O₂ on TiN(111) with the next N layer replaced by a full layer of O, molecular adsorption, coverage 1.08 nm⁻² by vdW-DF2 (remark: an idealized termination; at best metastable, as a reacted form is lower in r2SCAN+rVV10; a bond of the surface opens) → shortest interfacial O-Ti bond, adsorbate O to substrate Ti 1.83 angstrom